Computed values

AgCsO2 (space group #15) was studied in HSE06, where its formation energy from the elements equals -0.53 eV/atom.